Simulation summary

the third intermediate in the aqueous oxidation of the Cd-Se bond of Cd(OH)(H2O)2-SeH (a cluster model of CdSe) by Br2 (3 further explicit waters, etchant at 1 mol/L, multistep oxidation; at this point: with the bond whole and no new group other than water on the metal after the oxidant has split) was studied in B3LYP-D4/C-PCM, where its Cd-Se distance (bond to the leaving group) equals 2.912 Å.